Computed values

Ac₂BiRb₃S₆ in No. 12 by r2SCAN+rVV10 -> mean Bader charge (Rb) 0.80 e, mean Bader charge (Bi) 1.37 e, mean Bader charge (Ac) 2.06 e, mean Bader charge (S) -1.32 e
HfHgSe₂ in No. 166 by r2SCAN+rVV10 shifted to the HSE06 gap -> refractive index at long wavelengths 3.34, electronic permittivity 11.1, refractive index at 589 nm 4.14, birefringence at long wavelengths 0.073, birefringence at 589 nm 1.359, onset of direct absorption at 1 per μm 0.81 eV
Cr₂O₇Sr₂ in No. 2 by DFT-HSE06 -> sizes of the largest moments within atomic spheres (Cr) 0.77 μB
Ba₂Cu₃F₂O₄ in No. 139 by DFT-r2SCAN -> Curie Weiss temperature -150 K